Computed values

When a neutral Zn atom on In's site in bare InAs(111)B-(2×2) (1.92 nm² cell) is calculated with RPBE//r2SCAN+rVV10 (remark: r2SCAN+rVV10 missed its lab check), the segregation energy from the 6th to the 2nd atomic layer, negative if favorable is 0.06 eV and the E_seg(6→4), negative = favourable is 0.04 eV.